DFT results

CdNi₅ (Cmmm, No. 65) was studied in DFT (PBEsol), where its E_f equals 0.09 eV per atom.